adsorbate-free monoclinic HfO2(-111), reaction CCTBA → CO* + C11H10Co2O5* (dissociative adsorption), lateral cell area of 1.31 nm² | rev-vdW-DF2//r²SCAN+rVV10 (remark: r2SCAN+rVV10 missed its lab check on barriers; a higher saddle may lie on the way; a lower path may exist) | transition-state energy (relative to the separated reactants): 1.70 eV | reverse barrier: 1.37 eV